DFT results

Crystal  Symmetry  Case  Functional  Remark  E_vac − E_F (of the face with In) [eV]
Ru  P63/mmc  cleavage through a sheet of In on Ru sites in the (0001) plane, 3.95 In per nm² or 1 per 4 primitive cells of the plane, neutral cell, cut between atomic planes 2.13 Å apart, with In on the relaxed surface after cleaving  r2SCAN meta-GGA  r2SCAN probably overstates the clean faces' magnetism  4.6